DFT results

We ran r2SCAN on Hg2Zn5Se2Te5 (No. 1) and found that its cell length a is 4.316 Å, its lattice parameter b is 7.491 Å and its cell parameter along the c axis is 12.95 Å.
When Pd7InSb2 (I4/mmm) is calculated with r2SCAN, the cell length a is 4.039 Å, the cell parameter along the c axis is 21.96 Å, the ρ_calc is 10.23 g/cm3, the mean nearest-neighbor separation is 2.695 Å and the smallest interatomic separation is 2.647 Å.
We ran HSE06 on a Co dopant on a Mg site in wurtzite magnesium telluride (substituted fraction x = 1/24) and found that its cell length a is 4.566 Å, its cell parameter along the c axis is 7.432 Å, its mean dopant-site bond length (CN = 4) is 2.674 Å and its relative change in volume per atom is -0.669 %.
When Zr substituting for W (site 1 of 3) in Nb2W5C2N5 (P-6m2) (20% Zr) is calculated with r2SCAN, the cell length a is 2.939 Å, the cell parameter along the c axis is 20.08 Å, the mean dopant-site bond length (CN = 6) is 2.323 Å and the relative change in volume per atom is 2.599 %.
We ran r2SCAN on a Re dopant on a Co site in Mn2CoAl (No. 216) (substituted fraction x = 1/8) (remark: doubtful) and found that its cell length a is 5.929 Å, its mean dopant-site bond length (CN = 8) is 2.632 Å and its relative change in volume per atom is 1.135 %.
We ran r2SCAN on a C dopant on a N site (next to 1 Zr) in Ba2ZrTiN4 (No. 99) (substituted fraction x = 1/16) and found that its cell length a is 4.064 Å, its cell parameter along the c axis is 8.376 Å, its ⟨dNN⟩ at the dopant site is 2.162 Å and its relative change in volume per atom is 1.011 %.
We ran r2SCAN on a Pb dopant on a Mg site in Mg2WRh3 (No. 123) (substituted fraction x = 1/8) and found that its cell length a is 2.921 Å, its cell parameter along the c axis is 10.53 Å, its mean dopant-site bond length (CN = 12) is 2.814 Å and its relative change in volume per atom is 1.951 %.
We ran PBEsol on a Fe dopant on a Ni site in MgNiSi3 (No. 12) (substituted fraction x = 1/10) and found that its cell length a is 3.741 Å, its lattice parameter b is 21.29 Å, its cell parameter along the c axis is 3.811 Å, its mean dopant-site bond length (CN = 5) is 2.220 Å and its relative change in volume per atom is 0.031 %.
When Ti4NiCu3 (Pmm2) is calculated with r2SCAN, the cell length a is 3.080 Å, the lattice parameter b is 6.170 Å, the cell parameter along the c axis is 5.871 Å, the ρ_calc is 6.560 g/cm3, the mean nearest-neighbor separation is 2.548 Å and the mean nearest-neighbour (NN) distance of titanium for a coordination number of 14 is 2.840 Å.
We ran r2SCAN on a Mo dopant on a Ti site (8-fold site) in Ti5Rh3 (No. 193) (substituted fraction x = 1/20) and found that its cell length a is 7.574 Å, its cell parameter along the c axis is 5.048 Å, its mean dopant-site bond length (CN = 8) is 2.616 Å and its relative change in volume per atom is 0.126 %.
When an Y dopant on a Sr site in Sr2Pd4In3Ga (No. 115) (substituted fraction x = 1/8) is calculated with r2SCAN, the cell length a is 4.746 Å, the cell parameter along the c axis is 9.999 Å, the mean dopant-site bond length (CN = 18) is 3.516 Å and the relative change in volume per atom is -0.883 %.
We ran r2SCAN on a Sn dopant on a Cr site in AlB2-type chromium diboride (x_Sn = 25%) and found that its cell length a is 3.021 Å, its cell parameter along the c axis is 3.368 Å, its mean dopant-site bond length (CN = 12) is 2.451 Å and its relative change in volume per atom is 13.28 %.
When Zn substituting for Cu (6-fold site) in LaCu7O12 (Im-3) (1 in 14) is calculated with r2SCAN, the cell length a is 7.305 Å, the mean dopant-site bond length (CN = 6) is 2.037 Å and the relative change in volume per atom is 0.644 %.
When Zn substituting for In in Sc4InC2S (P-6m2) (1 in 4) is calculated with r2SCAN, the cell length a is 3.395 Å, the cell parameter along the c axis is 13.55 Å, the mean dopant-site bond length (CN = 12) is 3.315 Å and the relative change in volume per atom is -0.777 %.
When AgCu2 (No. 12) is calculated with PBEsol, the cell length a is 3.928 Å, the lattice parameter b is 3.921 Å and the cell parameter along the c axis is 15.46 Å.
When Ti4SiC2S (No. 187) is calculated with r2SCAN, the cell length a is 3.128 Å and the cell parameter along the c axis is 11.99 Å.